compound	symmetry	system	theory	remark	result
HfFeGe	P4/nmm	(001) surface, 18.7 Å film	PBEsol	-	surface energy σ 1.24 J m⁻²
Ti2Ag	I4/mmm	point defect Fe(Ti), substituted fraction x = 1/18	r2SCAN+rVV10	-	substitutional energy 0.84 eV
Cd7BiSe8	P-4m2	widely separated impurity pair	SG4	-	calculated widest band gap in the vicinity of the Fermi level 0.820 eV; calculated energy gap between occupied and unoccupied states 0.000 eV
NaBa3SbO6	R-3c	neutral Sb vacancy, 44-atom cell, from the pure elements	TPSS	doubtful: it includes the strain energy of another functional's geometry	formation energy 11.64 eV
Ba2CaB2S6	C2/m	point defect P(S) (site 1 of 2), substituted fraction x = 1/18	r2SCAN	-	substitutional energy 2.56 eV
MgSe2(100) surface	C2/m	9.2 Å thin film	HSE06	doubtful: it includes the strain energy of another functional's geometry	surface energy σ 0.28 J m⁻²
In5Al3N8	Pm	neutral In vacancy (site 2 of 4), 32-atom cell	PBEsol	-	M_tot per cell 3 μB; largest single-site spin moment (m_max) 0.490 μB
Pb2SnS2Te	P3m1	point defect Sn(Pb)^{0} (site 2 of 4), 36 atoms per supercell	HSE06	-	mean outward relaxation of the nearest neighbours around the defect -0.060 Å
beta-HfMo2O8	C2/c	Bi substituting for Hf, 1 in 4	r2SCAN+rVV10	doubtful: it includes the strain energy of another functional's geometry	substitutional energy 8.89 eV
Ni3Sn2Sb2	Cm	(010) surface, 10.1 Å film	r2SCAN	-	N(E) within ~0.2 eV of EF 0.496 states/eV per atom
InTeS	Cmcm	-	PBEsol	-	heat of formation -0.35 eV/atom
niobium(II) sulfide (NbS)	P3m1	point defect Y(Nb), substituted fraction x = 1/18	PBEsol	-	N(E) within ~0.4 eV of EF 0.575 states/eV per atom
YZn2Ga2	I4/mmm	(100) surface, 8.1 Å film	r2SCAN	doubtful: the cells may differ in a second way, such as a distortion that only some of them made, so their differences needn't come from the stated change	surface energy σ 1.10 J m⁻²
Y8C4Bi	C2/m	-	MVS	-	N(E) within ~0.4 eV of EF 0.643 states/eV per atom
UO3	P212121	(100) surface, 5.2 Å film	HSE06	-	E_vac − E_VBM 8.69 eV
SrPtH4	Immm	(001) surface, 3.5 Å film	PBEsol	-	E_vac − E_VBM 5.80 eV
Mg5STe4	I-4m2	(100) surface, 6.7 Å film	mBEEF	doubtful: it includes the strain energy of another functional's geometry	surface energy σ 0.41 J m⁻²
MgAg2Sn	P4/mmm	point defect In(Sn), substituted fraction x = 1/8	r2SCAN+SOC	doubtful: it includes the strain energy of another functional's geometry	substitutional energy -0.16 eV
HfIr2In	I4/mmm	-	HSE06	-	calculated band-gap energy 0.00 eV
La5Au	P4/mmm	point defect Ca(La) (next to 12 La), substituted fraction x = 1/20	SevenNet-0 (machine-learned potential)	-	substitutional energy 0.26 eV
V3Te2	I4/mmm	sheet, 1 layer	HSE06+D3(BJ)	-	work function φ 4.07 eV
Hf2Ta2C3N	Pmmm	point defect Va(C)^{0} (next to 4 Hf and 2 Ta), 32 atoms per supercell, pure elements as reference	MACE-MPA-0 (machine-learned potential)	-	formation energy 1.49 eV
ordered W0.25Mo0.75Ru3	P-6m2	point defect Va(Ru)^{0} (next to 3 Mo, 8 Ru and 1 W), 48 atoms per supercell, pure elements as reference	PET-OMat-S (machine-learned potential)	-	formation energy 2.46 eV
Pt2Al	Pnma	Pd substituting for Pt (site 2 of 2), 6.25% Pd	BEEF-vdW	-	N(E) within ~0.4 eV of EF 0.365 states/eV per atom
TiP2O6F2	P-3m1	-	SevenNet-l3i5+D3(BJ) (machine-learned potential)	without LO-TO splitting	highest Γ-point phonon frequency 1124 cm⁻¹
CaNi4Si6	I-42m	-	LDA	doubtful: it includes the strain energy of another functional's geometry	heat of formation -0.40 eV/atom
In4AlGaAs2Sb4	C222	-	PBEsol	-	N(E) within ~0.4 eV of EF 0.416 states/eV per atom
FeNi3P2	C2/c	-	HSE12s	-	calculated band-gap energy 0.00 eV
Ba3Cu2O5	Immm	(010) surface, 6.1 Å film	HSE12s+SOC	doubtful: this k-mesh is coarse for a metal	CBM depth below vacuum 2.80 eV
La2PdZn	P2_1/m	point defect Mg(Zn), substituted fraction x = 1/8	PBEsol	-	substitutional energy 0.71 eV
HfZrTiNi4As4	Pm	Ta substituting for Ti, 1 in 4	r2SCAN	-	unit cell dimension a 6.286 Å; b-axis lattice constant 3.766 Å; unit-cell edge length c 7.170 Å; ⟨d⟩ from the doped site to its 5 NNs 2.614 Å; relative change in mean atomic volume 0.195 %
Ir2Co(100) surface	C2/m	4.7 Å thin film	PBEsol	-	work function φ 5.36 eV